InTe, sheet by PET-OMAD-S (machine-learned potential) -> lowest q = 0 optical phonon frequency ν_opt (minus sign if imaginary) 29.90 cm^-1